TiRhNiCu in Pmmm | PBEsol (remark: without LO-TO splitting) | ω_max(Γ) 268 1/cm
Cu2CdTiS4 in I-42m | N12 (remark: doubtful) | static dielectric constant 13.4
Zn₃Se₂Te in P3m1, No. 156 | PBEsol | C13 35.28 GPa | C33 109.4 GPa | C44 23.40 GPa | Poisson's ratio (Voigt–Reuss–Hill average) 0.303 | polycrystalline longitudinal elastic wave velocity v_l 4.155 km s⁻¹ | transverse elastic wave velocity in the polycrystal 2.210 km s⁻¹
SbAsTe₂Se in Cm, No. 8 | rVV10 | formation enthalpy -0.08 eV per atom